{"formula": "gas-phase dissociation B(CH2tBu)Cl2⁺ → BCl2 + CH2tBu⁺ (rearranged)", "xc": "ωB97M-V//ωB97X-D3(BJ)", "remark": "not checked against measurements", "ΔE_diss(0 K) [eV]": 0.98}
{"formula": "gas-phase dissociation GaMe2(NMe3)⁺ → GaMe(NMe3)⁺ + CH3", "xc": "ωB97M-V//ωB97X-D3(BJ)", "remark": "not checked against measurements", "ΔE_diss(0 K) [eV]": 3.36}